Simulation summary

We ran harmonic transition-state theory on RPBE//rev-vdW-DF2 on the reaction SiIOC(CH3)(CHC(CH3)(O))* → acac* + SiI* on Sc/Si-terminated ScSi(010) (axes c < a < b) (acac: acetylacetonate) (remark: close to its periodic image, so may depend on the cell's size; the path may rise further; the barrier may be far too high, as the path may not begin at the reactant's lowest pose; only an estimate, as no saddle converged; further bonds break past the saddle) and found that its lg(k_fwd/s⁻¹) at 200 °C is 2.9, its lg(k_fwd/s⁻¹) at 300 °C is 4.6, its lg(k_fwd/s⁻¹) at 400 °C is 5.8 and its log10 k_b (s⁻¹ per site, unit coverages) at 300 °C is -4.7. When the aqueous cleavage of the Si-B bond of SiF3-BH3⁻ (a cluster model of boron-doped silicon) by water (extra explicit H2O: 3, medium: pure water, mechanism: associative) is calculated with DLPNO-CCSD(T)/CBS//B3LYP-D4 plus ωB97M-V/SMD solvation (remark: this method missed its lab check), the ΔG_PC relative to isolated reactants (T = 25 °C) is -31.4 kJ mol⁻¹.